Crystal; Symmetry; System; Functional; Remark; Result
WMo; Cmmm; -; EAM (force field); -; energy difference ΔE with respect to the P4/mmm phase 2.87 meV per atom
Cd4Se3Te; #156; -; PET-MAD-S 1.6 (machine-learned potential); -; volume 30.4 Å³ per atom
FeCo3Ni3Ge; P4mm; -; PBEsol; -; volume 10.7 Å³ per atom
SnGeO4; #65; uniaxial [100] strain of +4.5%; PBEsol; -; "energy relative to the unstrained structure 20.77 meV per atom; uniaxial stress (+ tensile, − compressive) 13.53 GPa"
alpha-FeSi2; -; uniaxial [100] strain of +0.75%; PET-OMat-S (machine-learned potential); -; minimum optical phonon frequency ω_min at the Γ point (imaginary modes negative) 212.8 cm⁻¹
TiWO4; #65; -; LDA; -; volume 10.5 Å³ per atom
RuZrSr2O6; #87; -2% isotropic strain within the (001) plane; PBEsol; -; out-of-plane strain normal to (001) 1.248 %
W2Sn2S4Te3Se; -; sheet; PBEsol; doubtful; work function 5.30 eV
LuNiB4; Pbam; -; PBE; -; net magnetization 0.00 μB/atom
MgCdZn2Se4; Pm; -; PET-OMAD-S+D3(BJ) (machine-learned potential); without LO-TO splitting; highest optical phonon frequency at Γ 308 cm⁻¹
TiSnPb2O6; #38; -; PBE; -; volume 13.9 Å³ per atom
ZnMgO2; #26; uniaxial [100] strain of +3%; PBEsol; -; "energy relative to the unstrained structure 3.870 meV per atom; uniaxial stress (+ tensile, − compressive) 3.440 GPa"